Simulation summary

* bare Si(111), with adatoms and rest atoms (2×2), Mo atom (in ClMoO2; bonded to 2 O and Cl, and to Si of the surface) of reacted MoO2Cl2 (split into ClMoO2 (on Si) and Cl (on Si)), coverage 0.65 per nm²: PBEsol ΔSCF on r²SCAN+rVV10 geometries (remark: its lab check passed, but had no case like this; the real surface's full reconstruction is left out; its calibration, in a metal, may not carry over; other products may be lower; less sure, as electrons probably drifted into a level that the hole pulls down; about the mean of a spin-split line; less sure for a transition metal in a compound) BE(Mo 3d5/2) relative to E_vac of the surface prior to adsorption (single-line experimental calibration) 233.76 eV
* bare θ-TaN(0001), ending in Ta, Mo atom (in Cl2Mo; bonded to 2 Cl, and to 3 Ta of the surface) of reacted MoCl5 (split into Cl2Mo (on Ta) and 3 × Cl (on Ta)), coverage 1.12 per nm²: PBEsol ΔSCF on r²SCAN+rVV10 geometries (remark: its lab check passed, but had no case like this; the surface is metastable, as it has a lower form; its calibration, in a metal, may not carry over; other products may be lower; less sure for a transition metal in a compound) Mo 3d5/2 binding energy (referenced to the Fermi level, calibrated to one measured line) 227.26 eV
* clean Mo(110), surface Mo atom (bonded to 10 Mo, and to O of the adsorbate; 0.1 Å above the adsorbate-free surface's top heavy atom) beside intact adsorbed COS, coverage 0.89 per nm²: r²SCAN ΔSCF on r²SCAN+rVV10 geometries (remark: its lab check passed, but had no case like this; partly dissociated, with a bond stretched by over 18%; at best metastable, as a reacted form is lower) Mo 3d5/2 binding energy (referenced to the Fermi level, calibrated to one measured line) 227.88 eV, Mo 3d5/2 core-level shift with respect to the substrate line -0.02 eV, Mo 3d5/2 CLS in the initial-state approximation, relative to the substrate peak 0.12 eV, Mo 3d5/2 core-level shift from the substrate line (final-state part only) -0.14 eV
* pristine p(2×2)-reconstructed Ge(100) with buckled dimers, Mo atom (in MoO2; bonded to 2 O, and to 2 Ge of the surface) of the adsorbed product of the step MoO2Cl* → MoO2* + Cl* (earlier: MoO2Cl2 dissociates at its bond to Cl), coverage 0.78 per nm²: PBEsol ΔSCF on r²SCAN+rVV10 geometries (remark: its lab check passed, but had no case like this; its calibration, in a metal, may not carry over; the product may have lower forms; less sure, as electrons probably drifted into a level that the hole pulls down; less sure for a transition metal in a compound) BE(Mo 3d5/2) relative to E_vac of the surface prior to adsorption (single-line experimental calibration) 233.40 eV